Simulation summary

crystal	space group	case	theory	remark	result
Cd<sub>2</sub>GeTe<sub>4</sub>	I-42m	-	DFT (r2SCAN)	doubtful	directional harmonic mean hole mass ⟨1/m<sub>h</sub>*⟩⁻¹ 0.382 m₀
InAl<sub>4</sub>As<sub>3</sub>Sb<sub>2</sub>	Imm2	-	DFT (r2SCAN)	-	directional harmonic mean hole mass ⟨1/m<sub>h</sub>*⟩⁻¹ 0.217 m₀
Mg2HfTiO6	R3	-	DFT (r2SCAN)	-	directional harmonic mean hole mass ⟨1/m<sub>h</sub>*⟩⁻¹ 1.919 m₀
In<sub>2</sub>Te<sub>5</sub>	C2/m	-	mTASK	-	directional harmonic mean hole mass ⟨1/m<sub>h</sub>*⟩⁻¹ 0.375 m₀
Mg<sub>2</sub>Ag<sub>4</sub>SnGeSe<sub>8</sub>	C2	-	DFT (r2SCAN)	-	directional harmonic mean hole mass ⟨1/m<sub>h</sub>*⟩⁻¹ 0.355 m₀; median ħω of optical transitions 4.726 eV; formation energy referenced to the I-4 phases of MgAg<sub>2</sub>GeSe<sub>4</sub> and MgAg<sub>2</sub>SnSe<sub>4</sub> 2.456 meV/atom
MgPbS<sub>2</sub>	R-3m	-	DFT (r2SCAN)	-	directional harmonic mean hole mass ⟨1/m<sub>h</sub>*⟩⁻¹ 0.347 m₀
CuAgHgSiS<sub>4</sub>	Pc	-	DFT (r2SCAN)	-	directional harmonic mean hole mass ⟨1/m<sub>h</sub>*⟩⁻¹ 0.569 m₀; formation energy referenced to the Pmn21 phases of Cu<sub>2</sub>HgSiS<sub>4</sub> and Ag<sub>2</sub>HgSiS<sub>4</sub> 2.773 meV/atom
Mg<sub>4</sub>La<sub>4</sub>N<sub>4</sub>SO<sub>3</sub>	Cm	-	vdW-DF2	doubtful	directional harmonic mean hole mass ⟨1/m<sub>h</sub>*⟩⁻¹ 1.824 m₀
Bi<sub>3</sub>InSb<sub>2</sub>Te<sub>9</sub>	Cm	ultrathin sheet, 2L	rVV10	-	directional harmonic mean hole mass ⟨1/m<sub>h</sub>*⟩⁻¹ 0.400 m₀
HfPt<sub>4</sub>S<sub>4</sub>Se<sub>6</sub>	Cm	ultrathin sheet, 2L	r2SCAN+D3(BJ)	-	directional harmonic mean hole mass ⟨1/m<sub>h</sub>*⟩⁻¹ 0.291 m₀
ZnAl<sub>4</sub>As<sub>4</sub>Se	R3m	-	DFT (LDA)	-	directional harmonic mean hole mass ⟨1/m<sub>h</sub>*⟩⁻¹ 0.272 m₀
ordered Ga<sub>0.4</sub>Al<sub>0.6</sub>N	Imm2	-	MS-B86bl	doubtful	directional harmonic mean hole mass ⟨1/m<sub>h</sub>*⟩⁻¹ 0.871 m₀
Be<sub>2</sub>HgZnTe<sub>4</sub>	P3m1	-	DFT (PBEsol)	-	directional harmonic mean hole mass ⟨1/m<sub>h</sub>*⟩⁻¹ 0.244 m₀; Voigt–Reuss–Hill shear modulus 24.38 GPa; isotropic Young's modulus in the Voigt–Reuss–Hill (VRH) scheme 63.07 GPa; c<sub>11</sub> 80.83 GPa; c<sub>12</sub> 32.77 GPa
Zr<sub>2</sub>Pt<sub>3</sub>Se<sub>10</sub>	C2/m	-	rVV10	doubtful: the gap is so narrow that the bands may be inverted	directional harmonic mean hole mass ⟨1/m<sub>h</sub>*⟩⁻¹ 0.682 m₀
Cu2InGa5P4S4	I-42m	-	DFT (r2SCAN)	-	directional harmonic mean hole mass ⟨1/m<sub>h</sub>*⟩⁻¹ 0.406 m₀; formation energy referenced to the P-4m2 phases of CuIn<sub>3</sub>P<sub>2</sub>S<sub>2</sub> and CuGa<sub>3</sub>P<sub>2</sub>S<sub>2</sub> 16.27 meV/atom
K<sub>2</sub>Ag<sub>2</sub>ZrTe<sub>4</sub>	C222	-	DFT (PBEsol)	-	directional harmonic mean hole mass ⟨1/m<sub>h</sub>*⟩⁻¹ 0.569 m₀; Voigt–Reuss–Hill shear modulus 9.24 GPa; isotropic Young's modulus in the Voigt–Reuss–Hill (VRH) scheme 24.46 GPa; Poisson's ratio (Voigt–Reuss–Hill average) 0.323; aggregate compressional wave velocity V<sub>P</sub> 2.626 km/s; polycrystalline shear wave velocity 1.341 km/s
SnCl<sub>2</sub>	C2/m	-	rVV10	-	directional harmonic mean hole mass ⟨1/m<sub>h</sub>*⟩⁻¹ 1.522 m₀
Ag<sub>2</sub>HgBr<sub>4</sub>	I-4	-	DFT (PBEsol)	-	directional harmonic mean hole mass ⟨1/m<sub>h</sub>*⟩⁻¹ 0.624 m₀; Voigt–Reuss–Hill shear modulus 4.09 GPa; isotropic Young's modulus in the Voigt–Reuss–Hill (VRH) scheme 11.06 GPa; c<sub>11</sub> 16.09 GPa; c<sub>12</sub> 12.61 GPa; c<sub>13</sub> 10.41 GPa
Bi<sub>2</sub>In<sub>2</sub>Te<sub>5</sub>S	Pm	-	HSE06+D3(BJ)	-	directional harmonic mean hole mass ⟨1/m<sub>h</sub>*⟩⁻¹ 0.448 m₀
BiInSb<sub>2</sub>Se<sub>6</sub>	Cm	-	r2SCAN+D4	doubtful	directional harmonic mean hole mass ⟨1/m<sub>h</sub>*⟩⁻¹ 0.603 m₀
ordered In<sub>0.4</sub>Al<sub>0.6</sub>Sb	Imm2	-	SCAN+rVV10	-	directional harmonic mean hole mass ⟨1/m<sub>h</sub>*⟩⁻¹ 0.272 m₀
Ti<sub>3</sub>Fe<sub>5</sub>RuSiGe<sub>2</sub>	Cm	-	DFT (r2SCAN)	-	directional harmonic mean hole mass ⟨1/m<sub>h</sub>*⟩⁻¹ 0.369 m₀; Voigt–Reuss–Hill shear modulus 148.6 GPa; isotropic Young's modulus in the Voigt–Reuss–Hill (VRH) scheme 369.2 GPa; formation energy referenced to the Imm2 phases of Ti<sub>3</sub>Fe<sub>5</sub>RuSi<sub>3</sub> and Ti<sub>3</sub>Fe<sub>5</sub>RuGe<sub>3</sub> 1.597 meV/atom; Poisson's ratio (Voigt–Reuss–Hill average) 0.243; aggregate compressional wave velocity V<sub>P</sub> 7.371 km/s
CaMg<sub>3</sub>Mo<sub>4</sub>O<sub>16</sub>	C2	-	DFT (r2SCAN)	doubtful	directional harmonic mean hole mass ⟨1/m<sub>h</sub>*⟩⁻¹ 2.866 m₀
Na<sub>2</sub>Sb<sub>2</sub>Se<sub>3</sub>S	Pm	-	DFT (r2SCAN)	doubtful	directional harmonic mean hole mass ⟨1/m<sub>h</sub>*⟩⁻¹ 0.941 m₀
Ba<sub>3</sub>Hf<sub>2</sub>O<sub>7</sub>	I4/mmm	-	DFT (PBEsol)	doubtful	directional harmonic mean hole mass ⟨1/m<sub>h</sub>*⟩⁻¹ 1.409 m₀
Cu<sub>4</sub>Mg<sub>2</sub>SiGeSe<sub>3</sub>S<sub>5</sub>	Cm	-	DFT (r2SCAN)	-	directional harmonic mean hole mass ⟨1/m<sub>h</sub>*⟩⁻¹ 0.557 m₀; formation energy referenced to the Amm2 phases of Cu<sub>4</sub>Mg<sub>2</sub>SiGeS<sub>8</sub> and Cu<sub>4</sub>Mg<sub>2</sub>SiGeSe<sub>8</sub> 5.658 meV/atom
ordered MgSe<sub>0.2</sub>Te<sub>0.8</sub>	I-4m2	-	DFT (r2SCAN)	-	directional harmonic mean hole mass ⟨1/m<sub>h</sub>*⟩⁻¹ 0.531 m₀
LiCu<sub>2</sub>TaSe<sub>2</sub>S<sub>2</sub>	P2	-	DFT (r2SCAN)	doubtful	directional harmonic mean hole mass ⟨1/m<sub>h</sub>*⟩⁻¹ 0.807 m₀
Li<sub>2</sub>Ga<sub>2</sub>Se<sub>3</sub>S	C2	-	DFT (PBEsol)	-	directional harmonic mean hole mass ⟨1/m<sub>h</sub>*⟩⁻¹ 0.468 m₀; Voigt–Reuss–Hill shear modulus 17.43 GPa; isotropic Young's modulus in the Voigt–Reuss–Hill (VRH) scheme 45.83 GPa; highest zone-center phonon frequency of the computed cell 377.7 cm-1; median ħω of optical transitions 5.466 eV; formation energy referenced to the I-42d phases of LiGaS<sub>2</sub> and LiGaSe<sub>2</sub> 1.989 meV/atom
Tl<sub>4</sub>NiPtBr<sub>8</sub>	I4/mmm	-	DFT (r2SCAN)	doubtful	directional harmonic mean hole mass ⟨1/m<sub>h</sub>*⟩⁻¹ 7.586 m₀
Sn<sub>3</sub>GeRuP<sub>4</sub>	P1	-	MS-PBEl	-	directional harmonic mean hole mass ⟨1/m<sub>h</sub>*⟩⁻¹ 1.043 m₀
Zr<sub>2</sub>SO<sub>3</sub>I<sub>4</sub>	P1	-	r2SCAN+D3(BJ)	doubtful	directional harmonic mean hole mass ⟨1/m<sub>h</sub>*⟩⁻¹ 1.595 m₀